DFT results

Compound; Case; Functional; Remark; 0 K thermochemical limit for the reaction [eV]
dissociative electron ionisation of isolated Ru(NH3) (products: Ru, NH3⁺, 2 e⁻); -; PBE0-D3(BJ)//ωB97X-D3(BJ); "not checked against measurements; a ground state's spin is unsure; an atom's spin-orbit lowering may be too small"; 10.42
the gas-phase dissociative ionization e⁻ + GaMe2(NMe2) → GaMe(NMe2)⁺ + CH3 + 2 e⁻; -; r2SCAN-D4//ωB97X-D3(BJ); not checked against measurements; 9.22
electron-impact ion-pair formation from gas-phase SiH2Br2 giving SiHBr2⁺ and H⁻; -; CCSD(T)//ωB97X-D3(BJ); not checked against measurements; 10.71
the gas-phase dissociative ionization e⁻ + AlMe(nPr) → AlMe + nPr⁺ (rearranged) + 2 e⁻; -; B2GP-PLYP-D3(BJ)//ωB97X-D3(BJ); not checked against measurements; 8.83
gas-phase dissociative ionization e⁻ + BMeBr → BBr⁺ + CH3 + 2 e⁻; -; PBE0-D3(BJ)//ωB97X-D3(BJ); not checked against measurements; 12.57
gas-phase dissociative electron attachment e⁻ + ZnMe(NHMe) → ZnMe⁻ + NHMe; -; r2SCAN-D4//ωB97X-D3(BJ); not checked against measurements; 2.31
dissociative ionization of gaseous SiS by electron impact to give Si + S⁺ + 2 e⁻; -; B2GP-PLYP-D3(BJ)//ωB97X-D3(BJ); not checked against measurements; 16.45
gas-phase dissociative ionization e⁻ + GeH3(NHMe) → GeH2(NHMe)⁺ + H + 2 e⁻; -; CCSD(T)//ωB97X-D3(BJ); not checked against measurements; 9.98
appearance of F⁺ from gaseous GeH2F under electron impact (co-products: GeH2 + 2 e⁻); -; ωB97M-V//ωB97X-D3(BJ); not checked against measurements; 21.57
the gas-phase dissociative electron attachment e⁻ + HfCpBr → HfCp + Br⁻; -; ωB97M-V//ωB97X-D3(BJ); "not checked against measurements; a ground state's spin is unsure; spin-contaminated"; 1.52
appearance of I⁺ from gaseous BaI2 under electron impact (co-products: BaI + 2 e⁻); -; r2SCAN-D4//ωB97X-D3(BJ); not checked against measurements; 14.22
the gas-phase dissociative ionization e⁻ + IrO → Ir⁺ + O + 2 e⁻; -; CCSD(T)//ωB97X-D3(BJ); "not checked against measurements; a large triples correction; a ground state's spin is unsure"; 13.30
electron-impact ion-pair formation from gas-phase WO2 giving WO⁺ and O⁻; -; CCSD(T)//ωB97X-D3(BJ); "not checked against measurements; some of this molecule's thresholds have a large triples correction"; 13.28
gas-phase dissociative ionization e⁻ + PhCN → C7H4N (SMILES N#Cc1[c]cccc1) + H⁺ + 2 e⁻; parent molecule: benzonitrile; PBE0-D3(BJ)//ωB97X-D3(BJ); -; 18.35
the gas-phase dissociative electron attachment e⁻ + Ru(CO)(PH3) → Ru(CO)⁻ + PH3; -; CCSD(T)//ωB97X-D3(BJ); "not checked against measurements; a ground state's spin is unsure; spin-contaminated"; -0.05
gas-phase dissociative electron attachment e⁻ + SiH3Ph → SiH2Ph⁻ + H; -; ωB97M-V//ωB97X-D3(BJ); not checked against measurements; 2.32
the gas-phase dissociative electron attachment e⁻ + Ga(C5Me5)Me2 → Ga(C5Me5)Me⁻ (rearranged) + CH3; -; B2GP-PLYP-D3(BJ)//ωB97X-D3(BJ); not checked against measurements; 1.56
appearance of F⁺ from gaseous SiF2(OH)2 under electron impact (co-products: SiF(OH)2 + 2 e⁻); -; B2GP-PLYP-D3(BJ)//ωB97X-D3(BJ); not checked against measurements; 24.35
electron-impact ion-pair formation from gas-phase HCNH giving HCN⁺ and H⁻; parent molecule: iminomethyl radical; PBE0-D3(BJ)//ωB97X-D3(BJ); not checked against measurements; 13.77
appearance of Br⁺ from gaseous BHBr under electron impact (co-products: BH + 2 e⁻); -; B2GP-PLYP-D3(BJ)//ωB97X-D3(BJ); not checked against measurements; 15.38
gas-phase dissociative ionization e⁻ + TaCl5(SMe2) → TaCl5⁺ + Me2S + 2 e⁻; -; r2SCAN-D4//ωB97X-D3(BJ); not checked against measurements; 10.99
e + BCl3(AsH3) → AsH3 + BCl3+ + 2e (dissociative ionization, gas phase); -; ωB97M-V//ωB97X-D3(BJ); not checked against measurements; 11.33
gas-phase dissociative ionization e⁻ + SiH(NMe2)2 → Si(NMe2)2 + H⁺ + 2 e⁻; -; r2SCAN-D4//ωB97X-D3(BJ); not checked against measurements; 15.65
the gas-phase ion-pair formation e⁻ + GaCl2I → GaClI⁺ + Cl⁻ + e⁻; -; ωB97M-V//ωB97X-D3(BJ); not checked against measurements; 8.17